Calculated properties

F on O's site in amorphous InGaZnO4 (cooled at 3 K/ps), mean over sites by DD-PBE0 (remark: a learned potential made the glass; not checked against measurements; some sites trap no further electrons; some of its traps are shallow in r2SCAN, and may ionise in a larger cell) => (−1/+1) CTL below the CBM -0.33 eV